formula & space group & case & theory & remark & result \\
\hline
initially bare GaN(10-10), after replacing 2.0 N per nm² by 3 F each & - & removal of one surface atom as GaF3(g), 0.99 nm² cell & r2SCAN+rVV10 & not checked against measurements; an upper bound & removal energy (at the easiest site found, with any ligands taken from the surface) 4.37 eV \\
F_i in amorphous InGaZnO$_4$ generated with a cooling rate of 270 K/ps & - & site where it relaxes to a fluoride ion in charge state -1, F coordinated to two In atoms at 2.09 and 2.26 Å, E$_F$ at the CBM, relative to ½F$_2$ & HISS & a learned potential made the glass; not checked against measurements; one site in one model & formation energy (charge -1) -4.25 eV \\
HfO$_2$:(Ba,Ta) in the polar Pca2₁ phase, on 3.12% and 6.25% of cation sites respectively & - & cell and ions relaxed to zero stress, single Hf$_{29}$Ta$_2$BaO$_{64}$ SQS cell, single-domain state, 1 along the long axis, 3 along P measured from the fluorite phase & PBEsol & not checked against measurements & elastic constant C11 360 GPa; elastic constant C22 378 GPa; elastic constant C33 358 GPa; elastic constant C23 128 GPa; elastic constant C13 109 GPa; elastic constant C12 145 GPa \\
Si & - & complex formed by a Cl interstitial defect and a substitutional Se atom, spin state with total moment 0 μB for defect charge +1 and 1 μB for defect charge 0 & DD-r2SCAN + one-dimensional multiphonon theory with HSE06 coupling & it has rearranged away from the named sites; from an extrapolated curve; other routes probably dominate; such values missed their lab check badly, and real capture can be far faster & direct multiphonon capture cross-section at 300 K (electron capture at charge +1) 1.7e-14 cm² \\
amorphous indium-gallium oxide (1:2 In:Ga) & - & Ga atom (with a share of the trapped electrons; neighbours O at 1.85, 1.90 and 1.96 Å; nearest metal In at 2.70 Å; 1.51 Å from the defect) at an O vacancy (charge 0; the missing O was bonded to 1 In and 2 Ga; nearest metals Ga at 1.5 Å, In at 1.9 Å, Ga at 2.4 Å, In at 3.2 Å and Ga at 3.6 Å) & r²SCAN & such values missed their lab check; a learned potential made the glass; the sign means little, as η is near 1 & quadrupole coupling C_Q of ⁷¹Ga 15.1 MHz; field-gradient asymmetry η 0.95 \\
amorphous In-Ga-Zn oxide (In:Ga:Zn = 5:1:3) & - & O atom (bonded to 3 In and 1 Zn at 2.14 to 2.19 Å), defect-free, quenched sample 6 & r²SCAN & such values missed their lab check; a learned potential made the glass & quadrupole coupling C_Q of ¹⁷O -2.70 MHz; field-gradient asymmetry η 0.51 \\
rutile GeO$_2$ & P4$_2$/mnm, #136 & Nb substituting for Ge, best-case growth conditions for incorporation, μ_Nb = -3.3 eV and μ_Ge = 0 eV with the elemental standard states as zero & r2SCAN with HSE06 band edges & not checked against measurements & formation energy with Fermi level at valence band top (charge +1) -1.77 eV; formation energy with Fermi level in mid gap 0.11 eV \\
gaseous Se(vinyl) & - & name: vinylselenium & G0W0@ωB97X-D3(BJ)//ωB97X-D3(BJ) & not checked against measurements & binding energy of occupied level 7 (counted from the highest, with levels of like energy grouped) 14.9 eV; binding energy of occupied level 8 (counted from the highest, with levels of like energy grouped) 16.3 eV; binding energy of occupied level 9 (counted from the highest, with levels of like energy grouped) 18.9 eV; binding energy of occupied level 10 (counted from the highest, with levels of like energy grouped) 21.4 eV; binding energy of occupied level 11 (counted from the highest, with levels of like energy grouped) 22.2 eV; binding energy of occupied level 12 (counted from the highest, with levels of like energy grouped) 25.2 eV \\
fluorinated monoclinic HfO2(001), with 7.6 bridging F per nm² & - & surface Hf atom (bonded to 4 O and 2 F, and to Cl of the adsorbate; 1.0 Å below the adsorbate-free surface's top heavy atom; Hf-O 1.93 to 2.24 Å, Hf-F 2.09 to 2.12 Å, Hf-adsorbate Cl 2.97 Å) beside intact adsorbed AlCl3, coverage 0.95 per nm² & r2SCAN on r2SCAN+rVV10 geometries & one of several forms of this termination; the surface is metastable, as it has a lower form & Bader charge of Hf (ground state) 2.66 e; Bader charge of Hf (with the core hole, counting its charge) 2.81 e \\
wurtzite Al$_{0.67}$Sc$_{0.33}$N(0001) film sandwiched between two Mo(110) electrodes under short-circuit boundary conditions & - & 8 cation planes thick, ordered alloy with zigzag chains of the rarer cation, bcc Mo strained to fit the film, abrupt single-domain model, with Pt in place of the metal of the electrode's first plane at its top interface, polarized away from the top interface, at the interface that the polarization points away from & r2SCAN+rVV10 & not checked against measurements; an electrode reconstructed & areal density of contacts from the film's Sc to the electrode's Pt 10.9 per nm²; shortest length of contacts from the film's Sc to the electrode's Pt 2.76 Å; mean length of contacts from the film's Sc to the electrode's Pt 3.15 Å \\
amorphous Ga2O3 & - & O atom (bonded to 3 Ga; 3.16 Å from the defect) at interstitial H (charge +1; as a hydroxyl; nearest metals Ga at 2.5 Å, Ga at 2.5 Å, Ga at 2.6 Å, Ga at 2.8 Å and Ga at 2.8 Å) & HSE06 on r2SCAN geometries & such values missed their lab check; a learned potential made the glass & quadrupole coupling C_Q of ¹⁷O 5.15 MHz \\
Ge dangling bond with two Ge and one O back bonds near the Ge(001)/GeO$_2$ interface & - & 0.9 Å into the Ge from interface 1, total charge 0, reaction: Ge• + HF → Ge-F + H & HISS + transition-state theory with a kT/h prefactor & one path at one site in one model; a route with other bond changes is lower; the path isn't fully converged; more than one step, with one saddle converged; not checked against measurements & log10 of the zero-point-corrected forward rate per second (at 125 °C) -7.8; log10 of the zero-point-corrected forward rate per second (at 400 °C) 0.9 \\